Crystal	Symmetry	System	Functional	Result	experiment
NiFeHfO₅	Pbam, orthorhombic	-	r2SCAN+U	maximum magnetic moment on an individual atom 1.86 μ_B; μ_0M 0.00 T; lowest energy among non-FM spin configurations, referenced to FM -24 meV per magnetic atom	-
LiCuS	P6₃/mmc, hexagonal	-	r²SCAN	calculated direct band gap 1.32 eV	-
GaMoSbSe5	P1	-	r2SCAN+rVV10	E_form -0.54 eV/atom	-
Pd4P	Pm	-	PBEsol+DMFT at 600 K with a fixed double counting	DMFT magnetic-ion character of the band-edge states (lesser of the two edge values, 0 if there is no gap or a broad band defines it) 0.00 %	-
CrSI	Pmmn	-	r2SCAN+rVV10	mean atomic volume 25.6 A^3/atom	-
InC₂	Immm, orthorhombic	-	r2SCAN+rVV10	density 4.56 g/cc; formation energy ΔE_cp relative to the most competing phases 229 meV atom⁻¹; E_coh per atom 5.79 eV/atom; DOS(E_F) 0.16 per eV per atom	-
TiFeAs₂	P3̄m1, trigonal	-	r²SCAN	compression modulus 95 GPa	-
TiP₃N₆	P2₁/c, monoclinic	-	r2SCAN+rVV10	density 3.58 g/cc; formation energy ΔE_cp relative to the most competing phases 63 meV atom⁻¹; E_coh per atom 5.17 eV/atom	-
VO	C2/m, monoclinic	(010) slab	r²SCAN	WF 2.89 eV	-
BiGaSe₂	R3̄m, rhombohedral	-	r2SCAN+D4	density 7.01 g/cc; formation energy ΔE_cp relative to the most competing phases 211 meV atom⁻¹; DOS(E_F) 0.01 per eV per atom	-
CuNbO₃	C2/m, monoclinic	-	HSE06	calculated E_g 2.24 eV	band gap 2.0 eV (monoclinic)
Be₇Si₂O₁₁	C222, orthorhombic	-	r²SCAN	magnetization M 0.00 Bohr magnetons per atom	-
Fe2S3	R-3c	-	r2SCAN+rVV10	density 4.13 g/cc; E_coh per atom 4.30 eV/atom	Fe2S3 (phase not stated): density 4.3 g/cm³ (given as specific gravity)
PtSb2S4	P21/m	-	r2SCAN+rVV10	density 5.94 g/cc; formation energy ΔE_cp relative to the most competing phases 51 meV atom⁻¹; E_coh per atom 3.76 eV/atom	-
YGaO₂	R3̄m, rhombohedral	-	r²SCAN	E_form -2.38 eV/atom	-
CuWO₃	Cmmm, orthorhombic	nonmagnetic calculation	r²SCAN	mean atomic volume 13.8 A^3/atom	-